Calculated properties

* CrAsS$_{4}$, isolated sheet: HSE06 (remark: not the ground state) electron affinity (EA) 5.16 eV